DFT results

Si0.5Ge0.5(100), with OH on each dimer's Si and H on its Ge, on alternate sides of the row, Zr atom (in C11H24N3Zr; bonded to 3 N and 5 C, and to O of the surface) of reacted ZrCp(NMe2)3 (turned into C11H24N3Zr (with H from the slab, on O)), coverage 0.82 per nm²; PBEsol ΔSCF on r²SCAN+rVV10 geometries (remark: not checked against measurements; one random arrangement of the alloy; other products may be lower; less sure, as electrons probably drifted into a level that the hole pulls down; less sure for a transition metal in a compound); zirconium 3d5/2 core-level binding-energy shift relative to gas-phase CpZr(NMe2)3 Zr bonded to 3 N and 5 C: -0.36 eV
bare Ge(100) p(2×2) surface with tilted dimers, Zr atom (bonded to 4 N, and to 2 Ge of the surface) of intact adsorbed Zr(NMe2)4, 0.78 nm⁻² coverage; PBEsol ΔSCF on r²SCAN+rVV10 geometries (remark: not checked against measurements; less sure, as electrons probably drifted into a level that the hole pulls down; less sure for a transition metal in a compound); Zr 3d5/2 chemical shift relative to Zr bonded to 4 N in gaseous Zr(N(CH3)2)4: 0.44 eV
hydroxylated α-Al₂O₃(0001) slab carrying 15.3 bridging OH groups per square nanometer of surface, Zr atom (bonded to 4 O, and to 3 O of the surface) of intact adsorbed Zr(OMe)4, 0.73 nm⁻² coverage; HSE06 ΔSCF on r²SCAN+rVV10 geometries (remark: not checked against measurements; less sure for a transition metal in a compound); core-level Zr 3d5/2 binding-energy shift (relative to Zr bonded to 4 O in gaseous Zr(OMe)4): -1.43 eV
(0001)-oriented β-Si₃N₄ with 6.0 F per nm² and 6.0 NH per nm², Zr atom (in C6H18N3Zr; bonded to 3 N, and to F of the surface) of reacted Zr(NMe2)4 (split into C6H18FN3Zr (with F from the slab, with no bond to the surface) and C2H6N (on Si)), 0.67 nm⁻² coverage; HSE06 ΔSCF on r²SCAN+rVV10 geometries (remark: not checked against measurements; other products may be lower; less sure for a transition metal in a compound); Zr 3d5/2 chemical shift relative to Zr bonded to 4 N in gaseous Zr(N(CH3)2)4: 0.83 eV
clean (1̄11) face of ZrO₂ in the monoclinic phase, surface Zr atom (bonded to 6 O, and to N of the adsorbate; 1.1 Å below the adsorbate-free surface's top heavy atom) beside intact adsorbed NH3, 0.75 nm⁻² coverage; HSE06 ΔSCF on r²SCAN+rVV10 geometries (remark: its lab check passed, but had no case like this; less sure for a transition metal in a compound); Zr 3d5/2 chemical shift referenced to the substrate's own Zr 3d5/2 line: 0.20 eV
(101) surface of α-cristobalite SiO₂ with a single-silanol density of 4.9 nm⁻², Zr atom (in C9H24N3O3Zr; bonded to 3 N, and to 2 O of the surface) of the adsorbed product of the step O-Zr(NEtMe)3* + O3 → O-Zr(NEtMe)2(NMeCHMe-OOOH)* (earlier: Zr(NEtMe)4 binds at O-H and loses NEtMe as HNEtMe), 0.61 nm⁻² coverage; r²SCAN ΔSCF on r²SCAN+rVV10 geometries (remark: not checked against measurements; the product may have lower forms; less sure for a transition metal in a compound); core-level Zr 3d5/2 binding-energy shift (relative to Zr bonded to 4 N in gaseous Zr(NEtMe)4): 0.84 eV; initial-state part of the Zr 3d5/2 shift (relative to Zr bonded to 4 N in gaseous Zr(NEtMe)4): 1.25 eV; final-state (screening) part of the Zr 3d5/2 shift (relative to Zr bonded to 4 N in gaseous Zr(NEtMe)4): -0.41 eV
wurtzite ZnO(101̄0) hydroxylated to 3.0 terminal and 3.0 bridging OH plus 3.0 adsorbed H₂O per nm², Zr atom (in Cl3Zr; bonded to 3 Cl, and to 3 O of the surface) of the adsorbed product of the step O-H* + ZrCl4 → O-ZrCl3* + HCl, 0.75 nm⁻² coverage; PBEsol ΔSCF on r²SCAN+rVV10 geometries (remark: not checked against measurements; the product may have lower forms; less sure, as electrons probably drifted into a level that the hole pulls down; less sure for a transition metal in a compound); Zr 3d5/2 chemical shift referenced to the zirconium atom bonded to 4 Cl in the free ZrCl₄ molecule: -2.56 eV